{"compound": "beta-LiGaO2", "system": "-1% (010) biaxial strain", "method": "PET-OMat-S (machine-learned potential)", "elastic strain energy [meV/atom]": 1.110, "⟨σ_∥⟩ (tension positive) [GPa]": -1.599}